[r2SCAN] Cd2HgZnTe4 (Pm): calculated widest gap near the Fermi level = 0.756 eV, calculated gap between filled and empty levels = 0.756 eV
[PBEsol] MgLa₂VO₆ (#148): magnetic moment = 0.10 μB per atom
[r2SCAN] ordered K₀.₅Li₀.₅Br(010) (#63), 21.7 Å thick film: surface energy = 0.25 J/m²
[HSE06] Co₃Pd (#139) (remark: doubtful: it relaxed to a cell whose proportions differ from the given one's by over 8%): density of states within about 0.4 eV of the Fermi level = 0.444 states/eV per atom, spin polarisation near the Fermi level = -57.51 %, largest spin moment on one atom = 2.181 μB